shorted FeCAP made of (111)-oriented Pca21 ZrO$_{2}$ and (0001)-oriented, nitrogen-terminated WN electrodes, 6 cation planes thick, NiAs-type WN strained to fit the film, abrupt single-domain model, polarization counted from cubic fluorite, at the interface that the polarization points toward | r2SCAN+rVV10 (remark: not checked against measurements; an electrode reconstructed; the film reconstructed here) | areal density of contacts from the film's Zr to the electrode's W 15.3 per nm² | shortest length of contacts from the film's Zr to the electrode's W 3.52 Å | mean length of contacts from the film's Zr to the electrode's W 3.76 Å